compound; space group; observed; theory; remark; calculated bandgap energy [eV]
monoclinic RuBiSe; P2_1/c; -; hybrid DFT (HSE06); -; 0.95
α-GeTe; R3m; optical gap 0.5 eV; hybrid DFT (HSE06); -; 0.75
In24GaAl7P32; P-43m; -; r²SCANh; -; 2.16
rhombohedral Y2Ba9Si6O24; R-3; -; hybrid DFT (HSE06); -; 6.34
Sr16Nb7AsO24N8; Amm2; -; G0W0 with spin-orbit coupling; -; 1.80
SmIrIn2; Cmcm; -; DFT (r2SCAN); 4f levels left out; 0.00
hexagonal MoSe2; P6_3/mmc; band gap 1.1 eV (2H, indirect, bulk); HSE06+D3; -; 1.12
MgO; F-43m; MgO (Fm-3m): band gap 7.7 eV (approximate); hybrid DFT (HSE06); -; 5.29